We ran PBEsol on PdSiS (Pca21) and found that its bulk modulus is 138 GPa.